Computed values

crystal  space group  system  method  remark  result
gas-phase ion-pair formation e⁻ + Cu(acac)(py) → Cu(py)⁺ + acac⁻ + e⁻  -  acac: acetylacetonato, py: pyridine  r²SCAN-D4//ωB97X-D3(BJ)  not checked against measurements  thermochemical threshold energy at 0 K 7.16 eV
m-hafnium oxide  -  In-N pair (InHf–NO), charge +3, spin 1/2, on the O site with 3 Hf at a mean 2.08 Å, about C1 symmetry, nucleus: O with 1 N at 1.37 Å and 3 Hf at 2.24 to 2.38 Å, 1.37 Å from the atom with the most spin  r²SCAN on HSE06 geometries  in a test radical the isotropic part was over 25% off the all-electron value  isotropic ¹⁷O hyperfine coupling a -20.7 MHz; axial ¹⁷O hyperfine coupling b (A∥ = a + 2b) -21.2 MHz
interstitial Sb in amorphous AlN  -  charge state +3, E_F at midgap, averaged over the lowest-energy site of each cell  DD-PBE0 on r²SCAN geometries  not checked against measurements; a learned potential made the glass  solution energy (against a free Sb atom) 1.61 eV
dangling bond of O3≡Si• type near the SiO2/Si0.5Ge0.5(001) interface (Si0.5Ge0.5 strained to Si)  -  3.6 Å into the amorphous SiO2 from interface 2, total charge 0, reaction: Si-H + HCl → Si-Cl + H2  HISS + transition-state theory with a kT/h prefactor  one path at one site in one model; the products have a lower arrangement; not checked against measurements  log10 of the zero-point-corrected reverse rate per second (at 125 °C) -15.2; log10 of the zero-point-corrected reverse rate per second (at 400 °C) -3.5
zinc blende gallium arsenide  -  Mn-for-Ga substitution (MnGa), charge -1, spin 5/2, about Td symmetry, nucleus: As with 4 Ga at 2.44 to 2.45 Å, 6.2 Å from the atom with the most spin, mean of 12 alike  PBEsol on HSE06 geometries  the isotropic part lacks core polarization; in a test radical the isotropic part was over 25% off the all-electron value  isotropic ⁷⁵As hyperfine coupling a 5.93 MHz; axial ⁷⁵As hyperfine coupling b (A∥ = a + 2b) 0.66 MHz
amorphous indium-gallium oxide (1:2 In:Ga)  -  O atom (bonded to 3 In and 1 Ga; 3.84 Å from the defect) at an O vacancy (charge +2; the missing O was bonded to 1 In and 2 Ga; nearest metals Ga at 1.8 Å, In at 2.1 Å, Ga at 2.6 Å, Ga at 3.2 Å and In at 3.3 Å)  r²SCAN  such values missed their lab check; a learned potential made the glass; includes a lasting rearrangement of the glass  quadrupole coupling C_Q of ¹⁷O 2.83 MHz; field-gradient asymmetry η 0.68
ZrS2-supported PtSSe layer (S-Pt-Se bottom to top) in AbC AbC registry  -  stacking order: bottom → top, anions: uppercase, in-plane lattices: strained to match  HSE06 on r²SCAN+rVV10 geometries  not checked against measurements  theoretical band gap 1.43 eV
amorphous gallium-zinc oxide (1:5 Ga:Zn)  -  O atom (of a hydroxyl; neighbours Zn at 2.01 Å (which has 4 O), Zn at 2.09 Å (4 O), Zn at 2.18 Å (4 O); H at 0.969 Å; 0.97 Å from the defect) at interstitial H (charge +1; as a hydroxyl; nearest metals Zn at 2.6 Å, Zn at 2.7 Å, Zn at 2.8 Å, Zn at 3.0 Å and Zn at 3.0 Å), broadening width 1 eV, energies corrected to reproduce the experimental peak in ZnO  LAK with a full core hole on r²SCAN geometries  not checked against measurements; a learned potential made the glass; includes a lasting rearrangement of the glass  peak cross-section of the O K-edge absorption (1st of 2 peaks) 1.37 Mb; peak cross-section of the O K-edge absorption (2nd of 2 peaks) 0.43 Mb
amorphous In-Ga-Zn oxide (In:Ga:Zn = 1:1:2)  -  Zn atom (bonded to 4 O; to 3 O without the defect; 3.65 Å from the defect) at an O vacancy (charge +2; the missing O was bonded to 4 Zn; nearest metals Zn at 2.2 Å, Zn at 2.5 Å, Zn at 2.6 Å, Ga at 3.3 Å and Ga at 3.6 Å)  r²SCAN  not checked against measurements; a learned potential made the glass; without the cell's charged background, about 0.2 eV higher per unit of positive charge; with the core hole its sign may differ  initial-state Zn 1s binding-energy shift (relative to its element's mean in the defect-free film) 0.42 eV; initial-state Zn 1s binding-energy shift (relative to the same atom without the defect) -0.14 eV
tantalum nitride (TaN)  No. 189  interstitial P (P(i)), alternative low-energy site, P kicks out a host N atom and occupies its site, coordinated by 5 Ta and 3 N, 0.19 Å from the nearest ideal N position, with host N displaced off-lattice  r²SCAN  not checked against measurements; the small cell strains the interstitial, raising its energy  relative energy (above r2SCAN's most stable site, which has P next to 5 N and 5 Ta, host N displaced off the lattice sites; without zero-point energy) 0.14 eV
β-Si3N4(0001) surface terminated with 6.0 NH2 and 6.0 NH per nm²  -  band of the bend of NH bonded to two Si (mixed with the torsion of NH2 bonded to Si; the lower in wavenumber of 2 such; one mode per cell) at the reacting site before the step N-H* + N-HfCl3* → (N)2HfCl2* + HCl (earlier: HfCl4 binds at N-H and loses Cl as HCl), lateral cell size 1.5 nm²  PBEsol  such values missed their lab check in r2SCAN+rVV10  harmonic wavenumber 689 cm-1
B3-type AlN with cation-site occupancies of 12.5% Sr and 12.5% Sn  -  zero external stress, random alloy modelled by one Al36Sr6Sn6N48 SQS  r²SCAN  not checked against measurements  energy relative to the wurtzite phase 41.8 meV per formula unit
α-gallium nitride  -  Ag-for-Ga substitution (AgGa), charge 0, spin 1, about Cs symmetry, nucleus: Ag with 4 N at 2.13 to 2.18 Å, part of the defect, 2.18 Å from the atom with the most spin  r²SCAN on HSE06 geometries  -  net spin on the atom (in its Voronoi cell) 0.453 electrons
amorphous Al3O3N network  -  reaction Al-N + H2 → Al-H + H-N of one molecule with one Al-N bond, cleavage of one 1.92 Å bond chosen for a low-lying transition state, between an attacked Al bonded to 1 O and 3 N and a leaving N bonded to 4 Al at 101°, 106° and 133° to the cleaved bond  transition-state theory on r²SCAN+rVV10  not checked against measurements; a learned potential made the glass; other bonds change too; no tunnelling or back reaction  log10 of the prefactor in s⁻¹ (including the zero-point term, 25 °C) 12.7; log10 of the prefactor in s⁻¹ (including the zero-point term, 400 °C) 12.6; log10 of the prefactor in s⁻¹ (including the zero-point term, 900 °C) 12.4
tetragonal strontium titanate  -  Na-Sc pair (NaSr–ScTi), charge -1, spin 1/2, about C1 symmetry, nucleus: Na with 9 O at 2.52 to 2.89 Å, part of the defect, 2.74 Å from the atom with the most spin  DD-PBE0 on HSE06 geometries  this charge is never the stable one; some of the distortion may be the host's own; the isotropic part lacks core polarization  isotropic ²³Na hyperfine coupling a -4.42 MHz; axial ²³Na hyperfine coupling b (A∥ = a + 2b) 0.65 MHz
InGaZnO4 (R3m) with Br on 6.25% of the O sites (3.1×10²¹ cm⁻³)  -  crystal with Ga and Zn in separate layers, periodic array of neutral dopants, site beside 1 Ga and 3 Zn, at the undoped r2SCAN lattice, site symmetry 3m, no spin-orbit coupling  r²SCAN  the same calculation in HSE06 missed its lab check; the structure may be peculiar to so small a cell; the Fermi level is uncertain  Fermi level above the valence band edge 3.766 eV; rise of the absorption edge 2.022 eV
tantalum (Ta)  No. 229  zinc atoms randomly occupying tantalum lattice sites, 3.0 defects per 100 lattice sites  r²SCAN on PBEsol geometries  -  density of states at the Fermi level 1.1 states/(eV atom)
reaction Ni(iPr-dad)2* → Ni(CH3CH(CH3)NCHCHNC(CH3)CH3)(iPr-dad)* + H* on Ni/Si-terminated NiSi(111) precovered with 0.6 iPr-dad per nm²  -  1.54 nm² cell, iPr-dad: 1,4-diisopropyl-1,4-diazabutadiene  r²SCAN+rVV10//rev-vdW-DF2  the same calculation in rev-vdW-DF2 missed its lab check on clean surfaces' barriers  energy of the transition state less that on the clean surface, both relative to the gas 1.34 eV
8-formula-unit BaZrO3 perovskite supercell with 4 Sn substituted for Zr  -  single stress-free SQS, space group P42/mmc, pseudocubic axes a ≤ b ≤ c, single-domain response at 0 K and constant strain  r²SCAN+rVV10 with PBEsol's Born charges and ε∞  this method missed its lab check  mean static permittivity 26.6; static permittivity along a 26.4; static permittivity along b 26.4; static permittivity along c 27.0
cubic yttrium oxide  -  Zr-O pair (Zr(Y)–O(i)), charge -2, C1 symmetry, local vibrational mode: the highest of 2, mainly a stretch of Zr-O  HSE06 at r²SCAN's lattice  its lab check passed, but had no case like this  harmonic wavenumber 680 cm-1
O interstitial defect in amorphous InGaZnO4, cooling rate = 3 K/ps  -  at a site where it rests at charge 0 as a peroxide ion, with O bonded to Zn at 2.08 Å, Ga at 2.20 Å, Zn at 2.21 Å, and O bonded to Ga at 1.93 Å, In at 2.20 Å  DD-PBE0  a learned potential made the glass; not checked against measurements, and a related check on crystals missed; one site in one model; includes a lasting rearrangement of the glass  transition level below conduction band (0/-2) 1.45 eV; transition level above valence band (0/-2) 1.98 eV
acetic acid (CH3COOH) on pristine GaP(110)  -  intact molecule, surface coverage 0.80 nm^-2  r²SCAN+rVV10  -  net Bader charge on the adsorbate -0.02 e; vacuum level shift on adsorption -0.66 eV
ligand-exchange pathway from MoBr4 + SiH(CH3)3 to MoHBr3 + SiBr(CH3)3 in the gas phase  -  -  ωB97X-D3(BJ)  -  activation entropy at 298 K and 1 bar (from separated reactants, triplet path) -168.2 J/(mol K); zero-point contribution to the activation enthalpy (from separated reactants, triplet path) 4.1 kJ/mol
As-terminated In0.5Ga0.5As(001) capped with Al2O3  -  Al atom (bonded to 2 O at 1.78 to 1.82 Å, 1 F at 1.88 Å and 1 As at 2.45 Å; bonded to the added F; 1.1 Å into the amorphous Al2O3 from the interface) at an O vacancy with added F (charge +1; 0.9 Å into the amorphous Al2O3 from the interface) in a stack  r²SCAN ΔSCF on HSE06 geometries  atoms' shifts narrowly missed their lab check; one small model of the interface; the alloy is an ordered stand-in; the frozen core made Al's shifts 12% off in test molecules  core-level Al 2p binding-energy shift (relative to the mean line inside the amorphous Al2O3 without the defect) 0.29 eV
F-substituted OH/Si(111) (one OH atop each outermost Si, 5.2 OH per nm² replaced)  -  removal of one surface atom as SiF(g), lateral cell area of 1.15 nm²  RPBE//r²SCAN+rVV10  not checked against measurements; an upper bound  removal energy (at the easiest site found, with any ligands taken from the surface) 4.99 eV
MeOH adsorbed on bare 4H-SiC(11-20)  -  coverage 0.93 per nm², reacted: split into CH3O (on Si) and H (on C), 1 O-H bond opened  r²SCAN+rVV10  this method missed its lab check; other products may be lower  reactive adsorption energy from the gas (negative if exothermic) -3.48 eV
BH2N(C(CH3)(NCH3))(CH3)(ad) on the ruthenium (10-11) crystal face  -  -  detailed balance with unit sticking on RPBE//rev-vdW-DF2  the same calculation in rev-vdW-DF2 missed its lab check on binding energies; a lower, chelated state may have been missed  log10 of the desorption rate constant in s⁻¹ (200 °C) 2.4
amorphous phase of In-Ga-Zn-O with 3:2:1 cation stoichiometry  -  Ga atom (bonded to 4 O; 2.99 Å from the defect) at interstitial H (charge -1; as H on metal; nearest metals Zn at 1.7 Å, In at 2.0 Å, Ga at 3.0 Å, In at 3.3 Å and Zn at 3.4 Å)  LAK on r²SCAN geometries  such values missed their lab check; a learned potential made the glass; usually not the lowest form at this charge; includes a lasting rearrangement of the glass  quadrupole coupling C_Q of ⁷¹Ga 27.5 MHz
second transition state in the aqueous cleavage of the Si-O bond of Si(C(CH3)3)(CH3)2-OSiH3 (a cluster model of a silylated oxide or low-k film) by F⁻  -  3 further explicit waters, etchant at 1 mol/L, associative path; at this point: Si-O breaks  ωB97M-V/SMD//B3LYP-D4  -  Si-O Wiberg bond order (bond to the leaving group) 0.23; intrinsic atomic orbital charge on the central Si 1.53 e; intrinsic atomic orbital charge on the leaving O -1.02 e
interstitial Au in amorphous Ru50Ti50  -  initially placed in the largest voids and relaxed, averaged over sites  RPBE on r²SCAN geometries  not checked against measurements; a learned potential made the glass  solution energy (against bulk Au) 0.06 eV
gas-phase dissociation BMe2(acac)⁺ → BMe2 + acac⁺ (rearranged)  -  acac: acetylacetonato  ωB97M-V//ωB97X-D3(BJ)  not checked against measurements  dissociation energy at 0 K 5.93 eV
HfO2 (orthorhombic, Pca21, polar) with 3.12% of the anions replaced by N and 3.12% by H  -  zero stress, Hf32O60N2H2 supercell, lowest-energy unconstrained polarization switching path found for 32 formula units  HSE06 on r²SCAN+rVV10 geometries  not checked against measurements  switching barrier 67.7 meV per formula unit